First-principles data

compound & system & functional & remark & result \\
\hline
CoSi$_2$ growth by thermal ALD from cobalt acetylacetonate, Co(acac)2, and then SiH$_2$I$_2$ on silicon-terminated CoSi$_2$(111) & doses: 10 Pa for 2 s then 100 Pa for 10 s, with 5 s purges, acac: acetylacetonate & a mean-field microkinetic model on RPBE//rev-vdW-DF2 (worse than guessing on published processes) & this model missed its lab check; growth from the precursor alone may be false; the model has no sink for the precursor's carbon, so any that stays limits growth; saturation is unsure, as dense layers rebuild the surface; no growth of CoSi2; that may be false, as this functional puts deposition too far uphill & net Co growth per cycle at 100 °C 0.00 atoms/nm²; net Si growth per cycle at 100 °C 0.00 atoms/nm²; net Co growth per cycle at 200 °C 0.00 atoms/nm²; net Si growth per cycle at 200 °C 0.00 atoms/nm²; net Co growth per cycle at 300 °C 0.00 atoms/nm²; net Si growth per cycle at 300 °C 0.00 atoms/nm² \\
thermal atomic layer deposition of CoSi from CoH(PF$_3$)$_4$ followed by SiH$_4$ on the mixed Co/Si-terminated CoSi(100) surface & doses: 10 Pa for 2 s then 100 Pa for 10 s, with 5 s purges & a mean-field microkinetic model on rev-vdW-DF2 (worse than guessing on published processes) & this model missed its lab check; growth from the precursor alone may be false; no growth of CoSi, with solid SiP favoured; that may be false, as this functional puts deposition too far uphill & net Co growth per cycle at 100 °C 0.00 atoms/nm²; net Si growth per cycle at 100 °C 0.00 atoms/nm²; net Co growth per cycle at 200 °C 0.00 atoms/nm²; net Si growth per cycle at 200 °C 0.00 atoms/nm² \\
thermal ALD of Co on Co(0001) from CoCl2, then O2, then H2 & doses: 10 Pa for 2 s then 100 Pa for 10 s then 100 Pa for 10 s, with 5 s purges & a mean-field microkinetic model on rev-vdW-DF2 (worse than guessing on published processes) & this model missed its lab check; growth may be false or begin too cold, as the functionals may put it too far downhill; may miss an oxide, with no Hubbard U; by-products leave only because the model's crowding weakens their binding; unlimited, CVD-like growth from an endless supply of gas & net Co growth per cycle at 400 °C 13 atoms/nm² \\